Calculated properties

## ordered Sn0.5Si1.5GeC (#8), +1% (001) biaxial strain, out-of-plane dimension fixed
LAK results
calculated band gap: 0.37 eV

## Ga3AlAs4 (P3m1)
GFN1-xTB (tight binding) results
volume: 23.4 Å³/atom

## Ge2ZrSnO6 (I4mm)
SevenNet-0 (machine-learned potential) results
remark: without LO-TO splitting
highest zone-center phonon frequency: 852 cm-1

## B2 caesium bromide
PBE0 results
calculated band gap: 6.59 eV
experiment: band gap 7.3 eV (CsCl type, mostly low-temperature values)

## ordered In0.6Ga0.4P0.6As0.4 (#44)
DFT (r2SCAN) results
remark: doubtful: it includes the strain energy of another functional's geometry
formation energy: -0.39 eV/atom

## HfWN2 (#12)
PET-OMAD-S (machine-learned potential) results
remark: without LO-TO splitting
highest zone-center phonon frequency: 603 cm-1

## Rb2ZnNiCl6 (P-3m1)
DFT (LDA) results
net magnetic moment: 0.20 μB/atom

## Janus SnSSe (P3m1)
SevenNet-0+D3(BJ) (machine-learned potential) results
volume: 23.2 Å³/atom